Simulation summary

DFT (r2SCAN) run on Co₃NiAlGe₃ (R3) finished: N(E_F) = 0.16 per eV per atom
DFT (r2SCAN) run on Zr4RhN2 (Cmcm) finished: N(E_F) = 0.45 per eV per atom
DFT (r2SCAN) run on Zr₆Co₂Ag (Immm) finished: N(E_F) = 0.83 per eV per atom
DFT (r2SCAN) run on Mn₂AlC (R3m) finished: N(E_F) = 0.35 per eV per atom
DFT (r2SCAN) run on CaYPt (C2/m) finished: N(E_F) = 0.90 per eV per atom
DFT (r2SCAN) run on Pd₂CuSn (Pmmn) finished: N(E_F) = 0.39 per eV per atom
r²SCAN+rVV10 run on La₂RhTe (P2₁/m) finished: N(E_F) = 0.47 per eV per atom
DFT (r2SCAN) run on Hf3ZrSi2 (Fmm2) finished: N(E_F) = 0.40 per eV per atom